{"formula": "orthorhombic Zr3N2O3", "sg": "#63", "case": "+1.2% biaxial strain in the (001) plane", "xc": "GGA-PBE", "electron effective mass m* [m₀]": 0.94}